## Fe1 Pt1 V1 [Cmcm, no. 63]
DFT-r2SCAN results
V 3d PDOS at EF (states/eV/V atom): 0.82
Fe 3d PDOS at EF (states/eV/Fe atom): 0.39
Pt 5d PDOS at EF (states/eV/Pt atom): 0.29

## C10H12N8O4 [C2/c, no. 15]
r²SCAN+rVV10 results
nitrogen 2p occupation number per atom: 4.0
occupied N 2p band centre relative to the VBM: -4.92 eV